First-principles data

| crystal | symmetry | system | functional | result |
|---|---|---|---|---|
| tungsten triselenide | Im-3 | - | r²SCAN | lowest optical phonon frequency at Γ (imaginary shown as negative) 76.07 cm^-1 |
| LaSc2Al3 | P4/mmm | - | PET-OMat-S (machine-learned potential) | lowest optical phonon frequency at Γ (imaginary shown as negative) 95.62 cm^-1 |
| CaCuMgSi2 | I-4m2 | using the CaAgMgSi2 cell parameters | PBEsol | lowest optical phonon frequency at Γ (imaginary shown as negative) 106.9 cm^-1 |
| SrLaAuSTe2 | Cmcm | - | r²SCAN | lowest optical phonon frequency at Γ (imaginary shown as negative) -25.64 cm^-1 |
| ScY2AlN4 | I-4 | - | PBEsol | lowest optical phonon frequency at Γ (imaginary shown as negative) 174.0 cm^-1; average ε_∞ 6.509; polarization-averaged long-wavelength refractive index 2.551; linear birefringence (e-ray index minus o-ray index) -0.022 |
| SrAuIn2Ge | I4mm | -0.5% [110] uniaxial strain | HSE06 | lowest optical phonon frequency at Γ (imaginary shown as negative) 57.04 cm^-1 |
| Sm3CoSn | Pm-3m | - | PET-OMat-S (machine-learned potential) | lowest optical phonon frequency at Γ (imaginary shown as negative) 48.32 cm^-1 |
| Rh3CuAl4 | P4/mmm | - | r²SCAN | lowest optical phonon frequency at Γ (imaginary shown as negative) 95.65 cm^-1 |
| NiSiP | F-43m | - | MACE-MPA-0 (machine-learned potential) | lowest optical phonon frequency at Γ (imaginary shown as negative) 177.4 cm^-1 |
| MnP-type platinum monogermanide | Pnma | (100) biaxial strain, ε = -0.75% | SevenNet-0 (machine-learned potential) | lowest optical phonon frequency at Γ (imaginary shown as negative) 18.46 cm^-1 |
| In3AlAs4 | P3m1 | (0001) biaxial strain, ε = +0.75% | HSE06 | lowest optical phonon frequency at Γ (imaginary shown as negative) 39.49 cm^-1 |
| BiAsSe3 | R3m | at a pressure of 3 GPa | rVV10 | lowest optical phonon frequency at Γ (imaginary shown as negative) 50.38 cm^-1 |
| magnesium gallium sulfide | P-42m | - | r²SCAN | lowest optical phonon frequency at Γ (imaginary shown as negative) 107.8 cm^-1 |
| TaWSe3Te | P3m1 | - | rVV10 | lowest optical phonon frequency at Γ (imaginary shown as negative) 18.40 cm^-1 |
| NbP2 | C2/m | -0.5% biaxial strain in the (001) plane | PET-OMat-S (machine-learned potential) | lowest optical phonon frequency at Γ (imaginary shown as negative) 147.0 cm^-1 |
| BaCu2TiTe3Se | P1 | - | PET-OMat-S (machine-learned potential) | lowest optical phonon frequency at Γ (imaginary shown as negative) 22.70 cm^-1 |